First-principles data

## orthorhombic Ni3Se2S (space group Cmcm, no. 63)
r2SCAN meta-GGA results
calculated density: 6.56 g/cm^3
ΔE vs. competing phases: 12 meV per atom
cohesive energy (E_coh): 4.04 eV atom⁻¹